Calculated properties

VTiPb3SrO8 (Amm2) by DFT (r2SCAN) (remark: doubtful: the cell and its end members may not have kept one structure) → mixing enthalpy with respect to Amm2 SrPb3V2O8 and Amm2 SrPb3Ti2O8 -0.261 meV per atom